First-principles data

Calculations on rhombohedral BaSb₂Al₂O₇ (R32, #155) with PBEsol (remark: without LO-TO splitting) yield an ω_max(Γ) of 971 cm^-1.

Calculations on tetragonal ordered Ir₂Ge₀.₅Si₀.₅ (P4/mmm, #123) (at the lattice parameters of Ni₄GeSi) with PBEsol (remark: without LO-TO splitting) yield an ω_max(Γ) of 558 cm^-1.

With HSE06, we obtain for cubic ZnAuTiMg (F4̄3m, #216) (remark: without LO-TO splitting) an ω_max(Γ) of 269 cm^-1.

Calculations on rhombohedral NbLu₂LiO₆ (R3, #146) with HSE03+SOC (remark: without LO-TO splitting) yield an ω_max(Γ) of 743 cm^-1.

Calculations on tetragonal AlZnTa (P4/nmm, #129) with PET-OMat-S (machine-learned potential) (remark: without LO-TO splitting) yield an ω_max(Γ) of 292 cm^-1.

Calculations on ZnInF6 (R-3) (+1.8% shear strain between [0001] and [1-100]) with PET-MAD-S 1.6 (machine-learned potential) (remark: without LO-TO splitting) yield an ω_max(Γ) of 529 cm^-1.

With PET-OMAD-S (machine-learned potential), we obtain for cubic BiSnAu (F4̄3m, #216) (remark: without LO-TO splitting) an ω_max(Γ) of 89 cm^-1.

With r2SCAN, we obtain for LiNbO3-type zinc metagermanate (remark: without LO-TO splitting) an ω_max(Γ) of 751 cm^-1.

With HSE06, we obtain for tetragonal niobyl phosphate (P4/nmm, #129) (under biaxial strain of +1.6% in the (100) plane, other dimensions fixed) (remark: without LO-TO splitting) an ω_max(Γ) of 1169 cm^-1.

With HSE06, we obtain for monoclinic Bi₃GaIn₂ (Cm, #8) (remark: without LO-TO splitting) an ω_max(Γ) of 118 cm^-1.

Calculations on monoclinic LaBa₃O₄ (C2/m, #12) with HISS (remark: without LO-TO splitting) yield an ω_max(Γ) of 376 cm^-1.

Calculations on orthorhombic CuIrHf (Cmcm, #63) with HSE06 (remark: without LO-TO splitting) yield an ω_max(Γ) of 232 cm^-1.